Simulation summary

| formula | symmetry | method | result |
|---|---|---|---|
| MgPNS2 | P4_1 | r2SCAN+rVV10 | formation energy per atom -0.87 eV/atom |
| BiFeO4 | I41md | r²SCAN | net spin moment 0.00 μ_B/atom |